Simulation summary

When an O atom (bonded to 1 In, 1 Ga and 2 Zn; 3.64 Å from the defect) at an O vacancy holding two H (charge +2; as one H on metal and a hydroxyl; the missing O was bonded to 1 In, 1 Ga and 2 Zn; nearest metals Ga at 1.8 Å, Zn at 2.1 Å, In at 2.3 Å, Zn at 2.5 Å and Zn at 3.3 Å) in a-InGaZnO4 (cooling rate 270 K/ps) is calculated with LAK on r2SCAN geometries (remark: such values missed their lab check; a learned potential made the glass), the ¹⁷O quadrupolar coupling constant C_Q is 3.61 MHz.

When an O atom (bonded to 1 In and 3 Zn; 2.86 Å from the defect) at an O vacancy holding one H (charge +1; as H on metal; the missing O was bonded to 4 Zn; nearest metals Zn at 2.0 Å, Zn at 2.1 Å, Zn at 2.2 Å, Zn at 2.6 Å and Zn at 3.6 Å) in amorphous InZnO_x (In/Zn = 1/5) is calculated with r²SCAN (remark: such values missed their lab check; a learned potential made the glass; includes a lasting rearrangement of the glass), the ¹⁷O quadrupolar coupling constant C_Q is -2.30 MHz and the η (EFG) is 0.85.

When an O atom (bonded to 1 In, 1 Ga and 1 Zn at 1.86 to 2.12 Å) in amorphous InGaZnO_x (In/Ga/Zn molar ratio 2/1/1) (defect-free, quenched sample 7) is calculated with LAK on r2SCAN geometries (remark: such values missed their lab check; a learned potential made the glass), the ¹⁷O quadrupolar coupling constant C_Q is 3.12 MHz.

When an O atom (bonded to 1 Ga and 3 Zn; 3.67 Å from the defect) at an O vacancy (charge 0; the missing O was bonded to 1 Ga and 3 Zn; nearest metals Zn at 2.1 Å, Zn at 2.1 Å, Zn at 2.5 Å, Ga at 2.6 Å and Ga at 3.1 Å) in amorphous InGaZnO_x (In/Ga/Zn molar ratio 1/3/6) is calculated with LAK on r2SCAN geometries (remark: such values missed their lab check; a learned potential made the glass), the ¹⁷O quadrupolar coupling constant C_Q is 2.67 MHz.